First-principles data

* PtCu<sub>5</sub>Ga<sub>2</sub> (Pbam): r2SCAN meta-GGA principal EFG component V<sub>zz</sub> at the Pt site -11.5 ×10²¹ V/m², asymmetry parameter η of the Pt EFG tensor 0.60
* Ca2Pd3Pt (R-3m): r2SCAN meta-GGA principal EFG component V<sub>zz</sub> at the Pt site -24.4 ×10²¹ V/m², asymmetry parameter η of the Pt EFG tensor 0.00
* V<sub>2</sub>PtSi<sub>2</sub> (P4/mbm): r2SCAN meta-GGA principal EFG component V<sub>zz</sub> at the Si site 1.15 ×10²¹ V/m², asymmetry parameter η of the Si EFG tensor 0.70
* BaAu<sub>2</sub>SiTe<sub>4</sub> (I-42m): r2SCAN+rVV10 principal EFG component V<sub>zz</sub> at the Au site 20.8 ×10²¹ V/m², asymmetry parameter η of the Au EFG tensor 0.00
* CoRh6Pt2 (C2/m): r2SCAN meta-GGA principal EFG component V<sub>zz</sub> at the Pt site 1.06 ×10²¹ V/m², asymmetry parameter η of the Pt EFG tensor 0.97
* CaYAuTe<sub>3</sub> (C2/m): r2SCAN+rVV10 principal EFG component V<sub>zz</sub> at the Au site 9.68 ×10²¹ V/m², asymmetry parameter η of the Au EFG tensor 0.69, absolute value of the nuclear quadrupole coupling constant of gold 128 MHz, highest zero-field quadrupole resonance frequency of the Au nuclei 68.9 MHz
* Ca2CdOsO6 (R3): r2SCAN meta-GGA principal EFG component V<sub>zz</sub> at the Os site 17.9 ×10²¹ V/m², asymmetry parameter η of the Os EFG tensor 0.00, absolute value of the nuclear quadrupole coupling constant of osmium 371 MHz, highest zero-field quadrupole resonance frequency of the Os nuclei 186 MHz
* Zr<sub>4</sub>IrN<sub>2</sub> (Cmcm): r2SCAN meta-GGA principal EFG component V<sub>zz</sub> at the Ir site 35.1 ×10²¹ V/m², asymmetry parameter η of the Ir EFG tensor 0.54, absolute value of the nuclear quadrupole coupling constant of iridium 693 MHz, highest zero-field quadrupole resonance frequency of the Ir nuclei 363 MHz
* PdPtAu (C2/m): r2SCAN meta-GGA principal EFG component V<sub>zz</sub> at the Pt site -6.98 ×10²¹ V/m², asymmetry parameter η of the Pt EFG tensor 0.06
* Cs2CuNi3F12 (R-3m): r2SCAN+U principal EFG component V<sub>zz</sub> at the Cs site -0.01 ×10²¹ V/m²
* PtCu<sub>2</sub>Au (P4/mmm): r2SCAN meta-GGA principal EFG component V<sub>zz</sub> at the Au site 16.6 ×10²¹ V/m², asymmetry parameter η of the Au EFG tensor 0.00, absolute value of the nuclear quadrupole coupling constant of gold 220 MHz, highest zero-field quadrupole resonance frequency of the Au nuclei 110 MHz
* Pd<sub>6</sub>AuZn<sub>2</sub> (P4<sub>2</sub>/mnm): r2SCAN meta-GGA principal EFG component V<sub>zz</sub> at the Au site -9.93 ×10²¹ V/m², asymmetry parameter η of the Au EFG tensor 0.11, absolute value of the nuclear quadrupole coupling constant of gold 131 MHz, highest zero-field quadrupole resonance frequency of the Au nuclei 65.8 MHz